Calculated properties

r²SCAN+rVV10 predicts that Sc substitutional at the S site of freestanding single-layer 2H-MoS2 (remark: not checked against measurements) has a zero-charge formation energy relative to hcp Sc and alpha-S of 1.72 eV. DFT-HSE06 predicts that freestanding monolayer h-BN with Mn substituted at the B site (remark: depends on the cell's size; a hybrid suits the metal reservoir poorly; a lower bound, as the guest's own compounds aren't counted; not checked against measurements) has a neutral defect formation energy under B-rich conditions, with μ_Mn referenced to α-Mn of 5.32 eV and a neutral defect formation energy under N-rich conditions, with μ_Mn referenced to α-Mn of 2.65 eV.